Calculated properties

Crystal, Space group, Case, Theory, Remark, Surface energy σ [J m⁻²], lab value
Ga-Au-Bi compound Ga2AuBi3, "P6/mmm, no. 191", "(11-20) face, slab thickness = 8.2 Å", PET-OMat-S (machine-learned potential), -, 0.22, -
Zn6SSe5, "Cm, no. 8", "(010) face, slab thickness = 12.1 Å", Stillinger-Weber (force field), -, 0.96, -
L10 NiZn, -, "(110) face, slab thickness = 5.8 Å", vdW-DF2, doubtful: it includes the strain energy of another functional's geometry, 1.42, -
Mg2SnSiN4, I-4, "(100) surface, 4.7 Å film", PBEsol, -, 1.61, -
ordered K0.8Na0.2Cl, "C2/m, no. 12", "(100) face, slab thickness = 12.8 Å", PET-OMat-S+D3(BJ) (machine-learned potential), -, 0.47, -
SrN2, I4/mmm, "(110) surface, 13.6 Å film", PBE, -, 0.35, -
BaGa2As2, P21/c, "(010) surface, 5.1 Å film", PBE, -, 0.58, -
β-Si3N4, P63/m, "(0001) surface, 4.4 Å film", WC, -, 3.13, Si3N4 (phase not stated): mean surface energy 1.8 J/m² (clean powder surface)
Pd5Cu2, C2/m, "(100) surface, 16.4 Å film", PBE, -, 1.49, -
tin carbide, "P3m1, no. 156", "(11-20) face, slab thickness = 5.4 Å", MACE-MPA-0 (machine-learned potential), -, 0.74, -
lanthanum silver antimonide (LaAgSb2), "P4/nmm, no. 129", "(100) face, slab thickness = 6.6 Å", PET-OMAD-S (machine-learned potential), -, 0.82, -
β-HgS, F-43m, "(110) surface, 14.6 Å film", PBE, -, 0.18, -
cadmium antimonide (CdSb2), "Pna21, no. 33", "(100) face, slab thickness = 5.7 Å", PET-OMAD-S (machine-learned potential), -, 0.25, -
titanium tungsten oxide (TiWO5), "Pmn21, no. 31", "(100) face, slab thickness = 9.5 Å", vdW-DF-C09, doubtful: it includes the strain energy of another functional's geometry, 1.04, -
ordered Si1.5Ge0.5C, "I-4m2, no. 119", "(100) face, slab thickness = 6.5 Å", PBE, doubtful: it includes the strain energy of another functional's geometry, 1.20, -
ordered Zn0.5Cd0.5Te, "I-42d, no. 122", "(110) face, slab thickness = 8.9 Å", PBE, doubtful: it includes the strain energy of another functional's geometry, 0.21, -